Calculated properties

1. a-In-Ga-O (cation ratio In:Ga = 1:1), Ga atom (bonded to 4 O at 1.83 to 1.88 Å) (the 2nd highest in coupling of 3 such), pristine structure from quench run 8: DFT (r2SCAN) (remark: such values missed their lab check; a learned potential made the glass) ⁷¹Ga quadrupolar coupling constant C_Q 17.1 MHz, asymmetry parameter η of the electric field gradient tensor 0.32